Computed values

Cd6S5Se (R3), neutral vacant S site (VS) (site 3 of 3), 24-atom cell, from the pure elements by rev-vdW-DF2 (remark: doubtful: it includes the strain energy of another functional's geometry) -> ΔEf 2.71 eV
Hf3ZrO (Pm-3m) by DFT (PBEsol) -> cell volume per atom 17.8 Å³ per atom
Pd3PtGe2 (C2/c), Sb substituting for Ge, 1 in 8 by DFT (PBEsol) -> near-Fermi-level density of states (DOS, window half-width ≈ 0.4 eV) 0.280 states/eV per atom
MgScIr2Ga2(11-20) surface (P-3m1), 6.5 Å film by DFT (r2SCAN) -> ⟨dNN⟩ 2.572 angstrom, height difference between the highest and lowest nuclei in the film 4.662 angstrom, minimum atomic pair distance r_min 2.422 angstrom